{"formula": "(100) ordered MgSe0.4Te0.6 surface", "sg": "C2/m, #12", "case": "film 4.6 angstroms in thickness", "xc": "PBE", "conduction band minimum below the vacuum level [eV]": 4.0}
{"formula": "(110) chalcopyrite MgSiN2 surface", "case": "film 9.8 angstroms in thickness", "xc": "HSE06@PBE", "conduction band minimum below the vacuum level [eV]": 2.3}
{"formula": "InGaNAs", "case": "(11-20)-oriented film, with a thickness of about 8 Å, orientation given in the ordered crystal's own axes", "xc": "PBE", "conduction band minimum below the vacuum level [eV]": 4.6}
{"formula": "(010) ordered Ba0.5Sr0.5ZnOS surface", "sg": "Amm2, #38", "case": "film 3.9 angstroms in thickness", "xc": "r2SCAN", "conduction band minimum below the vacuum level [eV]": 2.1}
{"formula": "InAlPAs", "sg": "R3m", "case": "(11-20) surface, 4.1 Å film", "xc": "PBEsol", "conduction band minimum below the vacuum level [eV]": 3.7}
{"formula": "(110) c-BN surface", "case": "film 9.0 angstroms in thickness", "xc": "PBEsol", "conduction band minimum below the vacuum level [eV]": 4.5, "expt.": "BN (cubic, F-43m): electron affinity -0.3 eV"}
{"formula": "(001) ordered Ge0.5Si0.5O2 surface", "sg": "P-421m, #113", "case": "film 16.7 angstroms in thickness", "xc": "HSE06", "conduction band minimum below the vacuum level [eV]": 4.9}
{"formula": "wurtzite AlN", "sg": "P63mc", "case": "(11-20) surface, 9.4 Å film", "xc": "PBE", "conduction band minimum below the vacuum level [eV]": 2.9, "expt.": "AlN (wurtzite, P63mc): electron affinity 1.9 eV (298 K)"}
{"formula": "(0001) hexagonal Gd2O3 surface", "case": "film 17.5 angstroms in thickness", "xc": "r2SCAN", "conduction band minimum below the vacuum level [eV]": 1.9, "expt.": "Gd2O3 (Ia-3): electron affinity 2.5 eV"}
{"formula": "ordered Sn0.5Ge0.5Se2", "sg": "C2/m, #12", "case": "isolated sheet, layer count 2", "xc": "LDA", "conduction band minimum below the vacuum level [eV]": 5.8}
{"formula": "(11-20) Y2ScAlO6 surface", "sg": "P-6m2, #187", "case": "film 3.5 angstroms in thickness", "xc": "WC", "conduction band minimum below the vacuum level [eV]": 2.0}
{"formula": "(11-20) ordered KCd0.5Zn0.5Bi surface", "sg": "P-6m2, #187", "case": "film 7.2 angstroms in thickness", "xc": "HSE06", "conduction band minimum below the vacuum level [eV]": 3.3}
{"formula": "ordered W0.5Mo0.5Se2", "sg": "Pmmn, #59", "case": "isolated sheet, layer count 3", "xc": "PBEsol", "conduction band minimum below the vacuum level [eV]": 4.0}
{"formula": "(100) ordered MgSn0.5Si0.5N2 surface", "sg": "I-4, #82", "case": "film 4.7 angstroms in thickness", "xc": "PBE", "conduction band minimum below the vacuum level [eV]": 3.7}
{"formula": "(101) Bi2O2Te surface", "sg": "I4/mmm, #139", "case": "film 7.6 angstroms in thickness", "xc": "PBEsol", "conduction band minimum below the vacuum level [eV]": 3.2}
{"formula": "GeBiSbTe4", "sg": "R3m, #160", "case": "isolated sheet, layer number N = 1", "xc": "LDA", "remark": "doubtful", "conduction band minimum below the vacuum level [eV]": 4.4}